DFT-PBE gives ZnGe2O5 in Cmcm, #63 a volumetric mass density of 5.404 g/cm3, a mean nearest-neighbour distance of 1.885 angstrom, a lattice parameter a of 3.627 angstrom, a b lattice parameter of 9.868 angstrom, a unit-cell parameter c of 9.981 angstrom and a mean Zn–neighbor distance (6 nearest neighbors) of 2.126 angstrom.
MACE-MPA-0 (machine-learned potential) predicts that Sc2O3 (scandium(III) oxide) in R-3c, #167 has an isotropic shear modulus μ (Hill approximation) of 83.25 GPa, a Hill-averaged Young's modulus of 213.5 GPa, a C11 of 299.1 GPa, a C12 of 133.4 GPa, a C13 of 97.60 GPa and a C33 of 234.1 GPa. As measured, Sc2O3 (cubic, Ia-3) has a shear modulus of 90 GPa (293 K) and a Young's modulus of 200 GPa.